Calculated properties

When Hf(MeCp)2N adsorbed on Hf/N-terminated HfN(100) is calculated with rev-vdW-DF2 (remark: an adsorbate's ring lies on the surface, and has nearly left its metal), the d_Hf–H of the adsorbed species is 2.09 angstrom, the d_C–H of the adsorbed species is 1.17 angstrom and the d_Hf–N of the adsorbed species is 1.90 angstrom.